Ge(100)-(2×1) with H-saturated dimers (1 H on each dimer Ge), recoil ejection of H from the surface, one trajectory, outermost H atom with 1 H-Ge bond to the surface given 3.262 eV at 25° from the outward surface normal, random unshadowed azimuth, cell area 1.28 nm², T = 0 K
functional: r²SCAN molecular dynamics
local magnetic moment in the atomic spheres of the H at 2.73 fs: 0.00 μ_B
local magnetic moment in the atomic spheres of the H at 6.02 fs: 0.25 μ_B
local magnetic moment in the atomic spheres of the H at 12.08 fs: 0.34 μ_B